First-principles data

CdZn3Se3Te [Cm] by LDA => E_f -0.54 eV atom⁻¹
ordered Mg₀.₅Cd₀.₅Te [Pmn2₁] by PET-OMat-S (machine-learned potential) => E_f -0.67 eV atom⁻¹
Ga₂InSb₃ [I4̄m2] by PBEsol => E_f -0.09 eV atom⁻¹
Ta₂Ca₂O₇ [C2/m] by LDA (remark: doubtful: it includes the strain energy of another functional's geometry) => E_f -3.36 eV atom⁻¹